Task: estimate the DFT (PBEsol) result for the (001) Pb$_2$SO$_4$F$_2$ surface (C2/c) (8.2 Å film).
Answer: E$_{surf}$ 0.27 J m⁻²

Q: What does DFT (r2SCAN) give for the point defect Cd$_\text{Bi}$ in a sheet of ordered BiSbS$_{1.5}$Te$_{1.5}$ (1 in 4)?
A: The maximum local spin moment is 0.163 μ_B.

Task: estimate the HISS+SOC result for the (100) ZrAu$_3$ surface (Pmmn) (9.6 Å film).
Answer: work function 4.80 eV

Q: What does DFT (r2SCAN) give for the point defect Sr$_\text{Co}$ (site 3 of 3) in tricobalt tellurate (R3) (1 in 12) (remark: not the ground state)?
A: The DOS near E$_F$ (about ±0.4 eV) is 0.294 states/eV per atom, the spin polarization around the Fermi energy is -90.69 %, the net spin magnetic moment per cell is 33 μ_B and the maximum local spin moment is 2.697 μ_B.

Q: What does DFT (r2SCAN) give for Fr$_4$HgAsP (P2$_1$/m)?
A: The mixing energy relative to Fr$_4$HgP$_2$ and Fr$_4$HgAs$_2$ in the R$\bar{3}$m structure is 0.344 meV per atom.

Q: What does DFT (PBEsol) give for Nb$_5$Te$_4$ (I4/m)?
A: The bulk modulus B is 103 GPa.

Task: estimate the MN15 result for a neutral As-on-Sb antisite (site 5 of 5) in Al6AsSb5 (Cm) (48-atom cell).
Answer: calculated largest eigenvalue gap in the neighborhood of the Fermi level 2.700 eV and calculated energy of the lowest unoccupied state relative to the highest occupied state 2.700 eV

Q: What does hybrid DFT (HSE06) give for a (11-20) film of La2PdCuO6 (about 8 Å thick)?
A: The maximum local spin moment is 0.692 μ_B.

Task: estimate the DFT (PBEsol) result for the point defect Zn$_\text{Al}^{×}$ in Ag$_4$Zn$_2$Al (Cmmm) (28-atom cell) (remark: doubtful).
Answer: DOS near E$_F$ (about ±0.4 eV) 0.285 states/eV per atom

Task: estimate the DFT (PBEsol) result for the (110) PdSeI$_2$ surface (P$\bar{1}$) (10.7 Å film).
Answer: E$_{surf}$ 0.09 J m⁻²

Q: What does HISS give for the (100) surface of NiAgCu2 (I4/mmm) (5.6 Å film) (remark: doubtful: the k-mesh, or the interpolation on it, may be too coarse)?
A: The work function is 4.28 eV.

Q: What does HISS give for the (11$\bar{2}$0) SrAu$_2$Cu surface (R$\bar{3}$m) (11.1 Å film)?
A: The calculated electronic band gap is 0.00 eV.

Q: What does DFT (r2SCAN) give for Sc5Co2In4 (Pbam)?
A: The E$_f$ is -0.49 eV atom⁻¹.

Q: What does MACE-MPA-0 (machine-learned potential) give for Sc$_5$Bi$_4$Te (I4/m)?
A: The bulk modulus B is 60 GPa.

Q: What does MACE-MPA-0 (machine-learned potential) give for the point defect Ti$_\text{Pu}$ in PuPt$_2$ (Fd$\bar{3}$m) (1 in 8)?
A: The substitution energy E$_{sub}$ is 1.52 eV.

Task: estimate the DFT-LDA result for the point defect S$_\text{P}^{×}$ in Sc$_4$Sb$_2$PS (P2/m) (32-atom cell, from the pure elements) (remark: doubtful: it includes the strain energy of another functional's geometry).
Answer: E$_f$ -0.95 eV

Task: estimate the TM result for the point defect Ca$_\text{Y}^{×}$ in CaYPd$_6$ (P$\bar{6}$m2) (48-atom cell).
Answer: DOS near E$_F$ (about ±0.4 eV) 0.767 states/eV per atom

Q: What does DFT (r2SCAN) give for iridium?
A: The lattice parameter a is 3.844 Å.
Measurements on it find a = 3.84 Å (fcc, 298 K).

Task: estimate the N12 result for the point defect Ca$_\text{Yb}$ (site 1 of 3) in Yb$_7$Au$_3$ (P6$_3$mc) (1 in 28).
Answer: substitution energy E$_{sub}$ 0.31 eV

Task: estimate the DFT (PBEsol) result for Ga$_2$Se$_5$ (I4/m).
Answer: V/N 23.8 Å3/atom

Task: estimate the rVV10 result for the point defect Mg$_\text{Ga}$ (next to 1 In and 3 Se) in ordered In$_{0.5}$Ga$_{0.5}$Se (P$\bar{6}$m2) (1 in 12) (remark: doubtful: the moment doesn't fit the electron count, so bands are partly filled on this k-mesh).
Answer: net spin magnetic moment per cell 0.554 μ_B and maximum local spin moment 0.049 μ_B

Q: What does r2SCAN+rVV10 give for the (010) CoPTe surface (P2$_1$/c) (11.5 Å film)?
A: The E$_{surf}$ is 1.33 J m⁻².

Task: estimate the vdW-DF-cx result for a neutral O interstitial in CaRhNiSi2 (I-4m2) (25-atom cell, from the pure elements) (remark: doubtful: it includes the strain energy of another functional's geometry).
Answer: E$_f$ -2.32 eV

Task: estimate the r2SCAN+D3(BJ)-ATM result for the (11-20) surface of MgYPd4Sn2 (R-3m) (11.5 Å film).
Answer: DOS near E$_F$ (about ±0.2 eV) 0.437 states/eV per atom